DFT results

LiCuMgSiS4 in I-4 by r2SCAN => density 2.68 g/cm³, energy above competing phases 4 meV/atom, cohesive energy 4.05 eV/atom
S6 Ti2 V3 in R-3 by r2SCAN => density 4.00 g/cm³, energy above competing phases 33 meV/atom, cohesive energy 5.18 eV/atom
AlTiTaN4 in Imma by r2SCAN => density 6.75 g/cm³, cohesive energy 6.47 eV/atom
Bi1 Fe2 La1 O6 in Pmc2<sub>1</sub> by r2SCAN => density 7.65 g/cm³, energy above competing phases 21 meV/atom, cohesive energy 5.38 eV/atom
Al2 B1 N3 in C2 by r2SCAN => density 3.30 g/cm³, energy above competing phases 373 meV/atom, cohesive energy 5.80 eV/atom
Hf2GeN4 in Cmmm by r2SCAN => density 9.48 g/cm³, energy above competing phases 15 meV/atom, cohesive energy 6.40 eV/atom, states at Fermi level 0.07 per eV per atom
Ni3CoFeRuO8 in R3m by r²SCAN+U => density 5.85 g/cm³
Ag1 F7 Sr2 in C2/c by r2SCAN => density 4.77 g/cm³, energy above competing phases 1 meV/atom, cohesive energy 4.30 eV/atom
Ba6 F14 Mg1 in R-3 by r2SCAN => density 4.78 g/cm³, energy above competing phases 83 meV/atom, cohesive energy 5.30 eV/atom
Hf1 O5 Zn3 in Pc by r2SCAN => density 7.29 g/cm³, energy above competing phases 30 meV/atom, cohesive energy 5.10 eV/atom
B1 S3 Sb1 Se1 in P2<sub>1</sub>/c by r²SCAN+rVV10 => density 3.34 g/cm³, energy above competing phases 71 meV/atom, cohesive energy 3.79 eV/atom
Cr2Ga3Si in C2 by r2SCAN => density 6.48 g/cm³, energy above competing phases 146 meV/atom, cohesive energy 3.37 eV/atom, states at Fermi level 0.40 per eV per atom
Fe3CoRh4 in Im-3m by r2SCAN => density 9.95 g/cm³, energy above competing phases 4 meV/atom, cohesive energy 5.24 eV/atom, states at Fermi level 0.54 per eV per atom
Bi3 Ga1 Se6 in C2/m by r²SCAN+rVV10 => density 6.74 g/cm³, cohesive energy 3.16 eV/atom
Mn3 O16 Si6 in P-1 by r²SCAN+U+rVV10 => density 3.15 g/cm³, energy above competing phases 36 meV/atom
Cu2 O6 Se1 Si1 in P-1 by r²SCAN+rVV10 => density 4.29 g/cm³, energy above competing phases 55 meV/atom, cohesive energy 4.73 eV/atom
O6 Ru2 Ti1 in P4<sub>2</sub>/mnm, spin polarisation off by r²SCAN+U => density 6.10 g/cm³, states at Fermi level 0.578 per eV per atom
Hf2 K3 Mg1 Te10 Ti2 in P-1 by r2SCAN => density 5.04 g/cm³, energy above competing phases 16 meV/atom, cohesive energy 3.77 eV/atom
In1 O5 Rh1 Ti1 in Cc by r2SCAN => density 6.59 g/cm³, energy above competing phases 68 meV/atom, cohesive energy 5.38 eV/atom
O6 Ru1 Y2 in P2/c by r²SCAN+rVV10 => density 5.67 g/cm³, energy above competing phases 29 meV/atom, cohesive energy 6.26 eV/atom
O6 Ru1 W1 in P-1 by r²SCAN+rVV10 => density 6.63 g/cm³, energy above competing phases 115 meV/atom, cohesive energy 5.55 eV/atom, states at Fermi level 0.12 per eV per atom
Bi2Sb2Te3 in R-3m by r²SCAN+rVV10 => density 7.34 g/cm³, energy above competing phases 15 meV/atom, cohesive energy 2.75 eV/atom, states at Fermi level 0.02 per eV per atom
B1 Ni1 in P6<sub>3</sub>/mmc by r2SCAN => density 6.82 g/cm³, cohesive energy 5.44 eV/atom, states at Fermi level 0.75 per eV per atom; vs measured: B1 Ni1 (CrB type, Cmcm): density 7.13 g/cm³
FeIn2Se3S in P21/m by r²SCAN+rVV10 => density 5.19 g/cm³, cohesive energy 3.65 eV/atom
ScZrS2 in P63/mmc by r²SCAN+rVV10 => density 4.69 g/cm³, energy above competing phases 73 meV/atom, cohesive energy 6.05 eV/atom, states at Fermi level 0.52 per eV per atom
C1 Cr3 Ga1 in Cmcm by r2SCAN => density 6.66 g/cm³, cohesive energy 4.22 eV/atom, states at Fermi level 0.568 per eV per atom
Ge1 Sb2 Se5 in C2/m by r²SCAN+rVV10 => density 5.21 g/cm³, energy above competing phases 13 meV/atom, cohesive energy 3.18 eV/atom
Mo2Re2H3 in P-3m1 by r2SCAN => density 14.33 g/cm³, energy above competing phases 22 meV/atom, cohesive energy 4.75 eV/atom, states at Fermi level 0.35 per eV per atom
C2 Sr1 in Pmna by r2SCAN => density 3.62 g/cm³, cohesive energy 5.63 eV/atom; vs measured: C2 Sr1 (tetragonal, I4/mmm): density 3.2 g/cm³
Ge3 Ni1 in C2/m by r2SCAN => density 6.47 g/cm³, energy above competing phases 73 meV/atom, cohesive energy 4.13 eV/atom, states at Fermi level 0.27 per eV per atom
La3 O12 V4 in P2<sub>1</sub>/m by r2SCAN => density 5.95 g/cm³, energy above competing phases 46 meV/atom, cohesive energy 6.56 eV/atom, states at Fermi level 0.08 per eV per atom
AgAsSe3 in C2/m by r²SCAN+rVV10 => density 5.78 g/cm³, energy above competing phases 102 meV/atom, cohesive energy 2.88 eV/atom